{"compound": "Cu2InGaO4", "space_group": "#164", "system": "[0001] axis strained uniaxially by +0.5%", "method": "HSE06+D3(BJ)", "calculated direct band gap [eV]": 2.981}
{"compound": "Ga2PAs", "space_group": "#156", "system": "under biaxial strain of +2.4% in the (0001) plane, other dimensions fixed", "measured": "GaP0.5As0.5 (alloy, F-43m): smallest direct gap 2.04 eV (polycrystal, 1e+17 carriers per cm³, 300 K, electroreflectance)", "method": "GW (G0W0@PBE)", "calculated direct band gap [eV]": 1.025}
{"compound": "Na3TaNb2O9", "space_group": "P-3m1", "system": "at 10 GPa", "method": "HSE06@PBE", "calculated direct band gap [eV]": 3.996}
{"compound": "NaCl-type SrSe", "system": "+1% (001) biaxial strain", "measured": "unstrained SrSe (NaCl type, Fm-3m): smallest direct gap 4.47 eV (single crystal, 2 K, direct gap at X point)", "method": "PBE0", "calculated direct band gap [eV]": 4.488}
{"compound": "InGa2BN4", "space_group": "Pm", "method": "GW (G0W0@PBE)", "calculated direct band gap [eV]": 2.214}
{"compound": "stannite Cu2HgSnSe4", "space_group": "#121", "measured": "band gap 0.17 eV (tetragonal)", "method": "HSE06", "calculated direct band gap [eV]": 0.315}
{"compound": "WMoTeSe3", "space_group": "#1", "system": "[001] axis strained uniaxially by +1%", "method": "optB88-vdW", "calculated direct band gap [eV]": 1.081}
{"compound": "MgZnSe2", "space_group": "#115", "method": "optB88-vdW", "calculated direct band gap [eV]": 1.567}
{"compound": "palmierite-type Ba3Nb2O8", "system": "[1-100] axis strained uniaxially by +4.5%", "method": "HSE06@PBE", "calculated direct band gap [eV]": 6.154}
{"compound": "Ba3W2O9", "space_group": "#167", "system": "[1-100], [0001] shear strain component = +1.5%", "method": "LDA", "calculated direct band gap [eV]": 3.421}
{"compound": "Sn2S3Se", "space_group": "Ima2", "system": "+2% biaxial strain in the (001) plane", "method": "PBE+D3", "calculated direct band gap [eV]": 0.692}
{"compound": "InAlO3", "space_group": "R32", "system": "+1% biaxial strain in the (0001) plane, other dimensions held", "method": "HSE06@PBE", "calculated direct band gap [eV]": 4.290}
{"compound": "Li8ZrO6", "space_group": "R-3", "method": "PBEsol", "calculated direct band gap [eV]": 5.210}
{"compound": "Al4Se3S", "space_group": "P3m1", "method": "GW (G0W0@PBE)", "calculated direct band gap [eV]": 3.346}
{"compound": "Mg2SnGeO6", "space_group": "#146", "system": "-1% (11-20) biaxial strain", "method": "HSE06@PBE", "calculated direct band gap [eV]": 4.034}
{"compound": "Ba2TiPbO6", "space_group": "#38", "system": "+3.6% (100) biaxial strain", "method": "PBE0", "calculated direct band gap [eV]": 3.355}